Formula	System	Functional	Remark	Result
the reaction Ru(EtCp)2* + O* → Ru(cyclo[C(CHCH3)CHCHCHCH])(EtCp)* + OH* on Ru(10-11)	-	rev-vdW-DF2	a lower path, on which other bonds change too, may exist; the barrier may be too low, as DFT didn't follow the whole path	C-H distance in the transition state (breaking bond) 1.74 Å; H-O distance in the transition state (forming bond) 1.04 Å; magnitude of the transition state's imaginary frequency (rigid slab) 95 cm-1; net Bader charge on the adsorbate in the transition state -0.84 e; zero-point correction to the forward barrier -0.13 eV
cyclo[CH(CH2CH3)CH2CH2CH2CH2]_ads → cyclo[C(CH2CH3)CH2CH2CH2CH2]_ads + H_ads at the iridium (211) surface	-	rev-vdW-DF2	-	C-H distance in the transition state (breaking bond) 1.52 Å; magnitude of the transition state's imaginary frequency (rigid slab) 643 cm-1; net Bader charge on the adsorbate in the transition state 0.12 e; zero-point correction to the forward barrier -0.09 eV
the reaction MoO2(acac)2* → MoO2(CH3C(O)CC(CH3)O)(acac)* + H* on Mo(110) precovered with 9.1 H per nm²	1.75 nm² cell, acac: acetylacetonate	rev-vdW-DF2	-	C-H distance in the transition state (breaking bond) 1.57 Å; magnitude of the transition state's imaginary frequency (rigid slab) 1112 cm-1; net Bader charge on the adsorbate in the transition state -2.73 e; zero-point correction to the forward barrier -0.19 eV